We ran PBE0-D3(BJ)//ωB97X-D3(BJ) on the gas-phase dissociative ionization e⁻ + HfCl3(NHMe) → HfCl3⁺ + NHMe + 2 e⁻ (remark: not checked against measurements) and found that its E_th (thermochemical, 0 K) is 12.05 eV.

We ran ωB97M-V//ωB97X-D3(BJ) on the gas-phase dissociative ionization e⁻ + TaCl3(NMe2) → TaCl3⁺ + NMe2 + 2 e⁻ (remark: not checked against measurements) and found that its E_th (thermochemical, 0 K) is 11.39 eV.

When the gas-phase dissociative ionization e⁻ + SiH(OMe)2 → SiH(OMe)⁺ + OCH3 + 2 e⁻ is calculated with CCSD(T)//ωB97X-D3(BJ) (remark: not checked against measurements), the E_th (thermochemical, 0 K) is 11.80 eV.

We ran B2GP-PLYP-D3(BJ)//ωB97X-D3(BJ) on the gas-phase ion-pair formation e⁻ + C2H3F → CH2=CF⁺ + H⁻ + e⁻ (parent molecule: fluoroethylene) (remark: not checked against measurements) and found that its E_th (thermochemical, 0 K) is 12.99 eV.

When the gas-phase dissociative ionization e⁻ + TeHPh → TePh⁺ + H + 2 e⁻ is calculated with CCSD(T)//ωB97X-D3(BJ) (remark: not checked against measurements), the E_th (thermochemical, 0 K) is 10.62 eV.

We ran PBE0-D3(BJ)//ωB97X-D3(BJ) on the gas-phase dissociative ionization e⁻ + GeMe2(OH)2 → GeMe2(OH) + OH⁺ + 2 e⁻ (remark: not checked against measurements) and found that its E_th (thermochemical, 0 K) is 17.40 eV.

We ran r2SCAN-D4//ωB97X-D3(BJ) on the gas-phase ion-pair formation e⁻ + InH3(NHMe2) → InH2(NHMe2)⁺ + H⁻ + e⁻ (remark: not checked against measurements) and found that its E_th (thermochemical, 0 K) is 7.93 eV.

When dissociative electron ionisation of an isolated CCl3I molecule into CCl2I⁺, atomic chlorine and 2 outgoing electrons is calculated with r2SCAN-D4//ωB97X-D3(BJ), the E_th (thermochemical, 0 K) is 10.47 eV.

When the gas-phase dissociative electron attachment e⁻ + HfMeF2 → HfMeF + F⁻ is calculated with ωB97M-V//ωB97X-D3(BJ) (remark: not checked against measurements; the spin-orbit correction may lower a closed shell slightly too much), the E_th (thermochemical, 0 K) is 3.41 eV.

We ran PBE0-D3(BJ)//ωB97X-D3(BJ) on the gas-phase dissociative electron attachment e⁻ + IrMeCl → IrCl⁻ + CH3 (remark: not checked against measurements; a ground state's spin is unsure) and found that its E_th (thermochemical, 0 K) is 0.84 eV.

When the gas-phase dissociative ionization e⁻ + MoCl(PMe3) → MoCl⁺ + PMe3 + 2 e⁻ is calculated with PBE0-D3(BJ)//ωB97X-D3(BJ) (remark: not checked against measurements), the E_th (thermochemical, 0 K) is 9.89 eV.

When dissociative electron attachment to gas-phase ZrFCl yielding ZrF⁻ + Cl is calculated with r2SCAN-D4//ωB97X-D3(BJ) (remark: not checked against measurements), the E_th (thermochemical, 0 K) is 4.50 eV.

We ran B2GP-PLYP-D3(BJ)//ωB97X-D3(BJ) on dissociative electron attachment to gas-phase C5F12 yielding CF3CFCF2CF2CF3⁻ + F (parent molecule: perfluoropentane) (remark: not checked against measurements) and found that its E_th (thermochemical, 0 K) is 2.08 eV.

When dissociative electron ionisation of an isolated GeS2 molecule into GeS⁺, atomic sulfur and 2 outgoing electrons is calculated with PBE0-D3(BJ)//ωB97X-D3(BJ) (remark: not checked against measurements), the E_th (thermochemical, 0 K) is 12.66 eV.

We ran PBE0-D3(BJ)//ωB97X-D3(BJ) on the gas-phase ion-pair formation e⁻ + BH2(CO) → BH(CO)⁺ + H⁻ + e⁻ (remark: not checked against measurements) and found that its E_th (thermochemical, 0 K) is 12.51 eV.

We ran PBE0-D3(BJ)//ωB97X-D3(BJ) on the gas-phase dissociative ionization e⁻ + ZrMe2 → ZrMe + CH3⁺ + 2 e⁻ (remark: not checked against measurements; a ground state's spin is unsure) and found that its E_th (thermochemical, 0 K) is 13.06 eV.

We ran r2SCAN-D4//ωB97X-D3(BJ) on the gas-phase dissociative ionization e⁻ + CrO2I2 → CrO2I⁺ + I + 2 e⁻ (remark: not checked against measurements; the double hybrid and the other functionals disagree; includes a large, rough spin-orbit shift; a ground state's spin is unsure) and found that its E_th (thermochemical, 0 K) is 11.81 eV.

When the gas-phase ion-pair formation e⁻ + Si(OH)3(OMe) → Si(OH)2(OMe)⁺ + OH⁻ + e⁻ is calculated with r2SCAN-D4//ωB97X-D3(BJ) (remark: not checked against measurements), the E_th (thermochemical, 0 K) is 10.61 eV.

When the electron-impact fragmentation of WO2F gas into the cation WO2⁺ and the atomic anion F⁻ is calculated with r2SCAN-D4//ωB97X-D3(BJ) (remark: not checked against measurements), the E_th (thermochemical, 0 K) is 11.77 eV.

We ran r2SCAN-D4//ωB97X-D3(BJ) on the gas-phase dissociative ionization e⁻ + SiHMe → SiMe⁺ + H + 2 e⁻ (remark: not checked against measurements) and found that its E_th (thermochemical, 0 K) is 10.25 eV.

We ran ωB97M-V//ωB97X-D3(BJ) on gas-phase PF3⁺ formation via e⁻ + Mo(PF3)2 → Mo(PF3) + PF3⁺ + 2e⁻ (remark: not checked against measurements; a ground state's spin is unsure) and found that its E_th (thermochemical, 0 K) is 12.88 eV.

We ran B2GP-PLYP-D3(BJ)//ωB97X-D3(BJ) on the gas-phase ion-pair formation e⁻ + OCH2CF3 → CF3⁻ + HCHO⁺ + e⁻ (parent molecule: 2,2,2-trifluoroethoxyl radical) (remark: not checked against measurements) and found that its E_th (thermochemical, 0 K) is 9.90 eV.

When the gas-phase ion-pair formation e⁻ + Si(OH)2(OEt) → Si(OH)(OEt)⁺ + OH⁻ + e⁻ is calculated with CCSD(T)//ωB97X-D3(BJ) (remark: not checked against measurements), the E_th (thermochemical, 0 K) is 10.32 eV.

When the gas-phase dissociative electron attachment e⁻ + BCl2(dmp) → BCl(dmp) + Cl⁻ (dmp: 3-dimethylaminopropyl) is calculated with ωB97M-V//ωB97X-D3(BJ) (remark: not checked against measurements), the E_th (thermochemical, 0 K) is 1.60 eV.

When the gas-phase ion-pair formation e⁻ + SiH(NHMe) → Si(NHMe)⁺ + H⁻ + e⁻ is calculated with r2SCAN-D4//ωB97X-D3(BJ) (remark: not checked against measurements), the E_th (thermochemical, 0 K) is 9.21 eV.

We ran PBE0-D3(BJ)//ωB97X-D3(BJ) on the gas-phase dissociative electron attachment e⁻ + Ir(acac)(cod) → Ir(acac)⁻ + cod (acac: acetylacetonato, cod: 1,5-cyclooctadiene) (remark: not checked against measurements; a ground state's spin is unsure) and found that its E_th (thermochemical, 0 K) is 4.54 eV.

We ran B2GP-PLYP-D3(BJ)//ωB97X-D3(BJ) on the gas-phase dissociative ionization e⁻ + isoprene → CH3CCH2 + C2H3⁺ + 2 e⁻ (parent molecule: 2-methyl-1,3-butadiene) (remark: this method's mean absolute error is over its lab check's limit) and found that its E_th (thermochemical, 0 K) is 13.35 eV.

When F⁻ production by DEA to gas-phase SnF3(NH2) with SnF2(NH2) as the neutral fragment is calculated with ωB97M-V//ωB97X-D3(BJ) (remark: not checked against measurements), the E_th (thermochemical, 0 K) is 1.31 eV.

When the gas-phase dissociative ionization e⁻ + CNMe → CH2NC + H⁺ + 2 e⁻ (parent molecule: methyl isocyanide) is calculated with r2SCAN-D4//ωB97X-D3(BJ), the E_th (thermochemical, 0 K) is 17.36 eV.

We ran B2GP-PLYP-D3(BJ)//ωB97X-D3(BJ) on the gas-phase dissociative electron attachment e⁻ + ScCl3(NCMe) → ScCl2(NCMe) + Cl⁻ (NCMe: acetonitrile) (remark: not checked against measurements) and found that its E_th (thermochemical, 0 K) is 1.60 eV.

When the gas-phase reaction e + SiFI → SiI + F⁺ + 2e is calculated with ωB97M-V//ωB97X-D3(BJ) (remark: not checked against measurements), the E_th (thermochemical, 0 K) is 23.65 eV.

When the gas-phase reaction e + SiCl3(OAc) → SiCl2(OAc) + Cl⁺ + 2e is calculated with B2GP-PLYP-D3(BJ)//ωB97X-D3(BJ) (remark: not checked against measurements), the E_th (thermochemical, 0 K) is 17.58 eV.